Compound; Theory; Remark; Δ_rG (500 K, 1 bar) [kJ mol⁻¹]; Δ_rG (700 K, 1 bar) [kJ mol⁻¹]
the gas-phase reaction Ti(SiMe3)(OMe)3 → Ti(OMe)3 + SiMe3; ωB97M-V//PBE0-D3(BJ); not checked against measurements; 96; 55
gas-phase reaction MnCp2 + NH3 → MnCp(NH2) + CpH; ωB97M-V//PBE0-D3(BJ); "not checked against measurements; a ground state's spin is unsure"; 61; 53